We ran SCAN on PbTaO₃ (Pm-3m, No. 221) and found that its heat of formation is -2.24 eV/atom. We ran PET-OMat-S (machine-learned potential) on ZrAg₃B₂ (P6/mmm, No. 191) and found that its heat of formation is 0.56 eV/atom. When InGa3O6 (Cm) is calculated with DFT (PBE) (remark: doubtful: it includes the strain energy of another functional's geometry), the heat of formation is -1.73 eV/atom. When Ta₃V₇Ge₆ (P-62m, No. 189) is calculated with DFT (PBE), the heat of formation is -0.33 eV/atom. We ran DFT (PBEsol) on ZrTiGe₂ (Amm2, No. 38) and found that its heat of formation is -0.59 eV/atom. When MgCdZnO₃ (Cm, No. 8) is calculated with DFT-LDA (remark: doubtful: it includes the strain energy of another functional's geometry), the heat of formation is -1.78 eV/atom. When TiTaAlC (P-6m2, No. 187) is calculated with LAK (remark: doubtful: it includes the strain energy of another functional's geometry), the heat of formation is -0.71 eV/atom. When CdZnO2 (Cmmm) is calculated with DFT (PBEsol), the heat of formation is -1.22 eV/atom. Measurements on La2Al2O6 (R-3c) find a formation enthalpy of -3588 kJ/mol (298 K). We ran DFT (PBEsol) on cubic lanthanum aluminium oxide and found that its heat of formation is -3.38 eV/atom. When Sc4AlGaN6 (C2/m) is calculated with SevenNet-l3i5 (machine-learned potential), the heat of formation is -1.48 eV/atom. We ran DFT (PBE) on InGaScAs₃ (I4mm, No. 107) and found that its heat of formation is -0.42 eV/atom. When Mg₂HfSiO₆ (R3, No. 146) is calculated with RPBE (remark: doubtful: it includes the strain energy of another functional's geometry), the heat of formation is -2.64 eV/atom. When CoNiRuSi₆ (Imm2, No. 44) is calculated with DFT (PBEsol), the heat of formation is -0.48 eV/atom. We ran r2SCAN meta-GGA on IrCoSi₂ (P2₁, No. 4) and found that its heat of formation is -0.51 eV/atom. We ran PET-OMat-S (machine-learned potential) on Ag5CuSn2 (P21/m) and found that its heat of formation is 0.01 eV/atom. When Zr₂FeSe₂S₂ (Cm, No. 8) is calculated with DFT (PBE), the heat of formation is -1.21 eV/atom.